Calculated properties

(110) orthorhombic BaSrF₂Cl₂ surface (#74), 8.6 Å thick film
functional: PBE+D4
conduction band minimum below the vacuum level: 1.3 eV

(110) tetragonal intermetallic Ti₂Ag surface (#139), 12.1 Å thick film
functional: EAM (force field)
surface energy: 1.3 J m⁻²

(010) orthorhombic Ga₃P₂As surface (#44), 5.8 Å thick film
functional: DFT (PBEsol)
surface energy: 0.9 J m⁻²

trigonal hafnium titanium nitride (HfTi₂N₃) (#164)
functional: RPBE
density of states N(E) averaged over approximately EF ± 0.4 eV: 0.379 states/eV per atom

tetragonal hafnium tin selenide (HfSnSe₄) (#88), (001) face, 13.7 Å thick film
functional: PET-OMat-S (machine-learned potential)
surface energy: 0.3 J m⁻²

TlIn (Imma), (110) surface, 11.3 Å film
functional: MACE-MPA-0 (machine-learned potential)
surface energy: 0.3 J m⁻²

tetragonal TiHfCN (#123), neutral nitrogen vacancy defect, +0.5% biaxial strain in the (001) plane of the ordered structure, 32-atom supercell
functional: DFT (PBE)
density of states N(E) averaged over approximately EF ± 0.4 eV: 0.304 states/eV per atom

Pb3S2Se (P-3m1), (11-20) surface, 8.4 Å film
functional: WC
computed minimum direct energy gap: 1.256 eV